Calculated properties

With r2SCAN, we obtain for HfSn2SiO8 (No. 2) (remark: doubtful: it includes the strain energy of another functional's geometry) a mixing enthalpy with respect to R-3 Sn3SiO8 and R-3 Hf3SiO8 of -4.419 meV/atom.

Calculations on Hf2SnSiO8 (P-1) with PBEsol (remark: doubtful: the cell and its end members may not have kept one structure) yield a mixing enthalpy with respect to R-3 Sn3SiO8 and R-3 Hf3SiO8 of 0.516 meV/atom.